Calculated properties

[PBEsol ΔSCF on r2SCAN geometries] baddeleyite (zirconium dioxide), Te atom occupying an O lattice site, charge 0, on the O site with 3 Zr at 2.05 to 2.16 Å, atom: Zr with 7 O at 2.04 to 2.37 Å and 1 Te at 3.37 Å, 3.4 Å from the defect (remark: such values missed their lab check, which had only other elements): E_B(Zr 3d) − E_B(Zr 3d, perfect crystal) = 0.13 eV